rhombohedral PbB2SnO6 in R-3, +3% uniaxial strain along [0001]
functional: GGA-PBEsol
ε(0): 15.9

rhombohedral RbZn2BO3Br2 in R32
functional: GGA-PBEsol
ε(0): 5.0

monoclinic CaV2O6 in C2/m, -4.5% biaxial strain in the (001) plane, other dimensions held
functional: GGA-PBEsol
ε(0): 9.9
experiment: unstrained CaV2O6 (C2/m): static permittivity 10.2 (ceramic, microwave frequency)

KLaSTe in R3m
functional: GGA-PBEsol
ε(0): 13.1

rhombohedral ScAlPAs in R3m
functional: r²SCAN
ε(0): 11.4

rhombohedral RbK4AuSb2 in R-3m
functional: r²SCAN
ε(0): 12.5

tetragonal RaAgSF in P4/nmm
functional: GGA-PBEsol
remark: doubtful
ε(0): 15.9

Cs2YLuS4 in P-3m1, on the lattice of Cs2LaLuS4
functional: GGA-PBEsol
ε(0): 14.0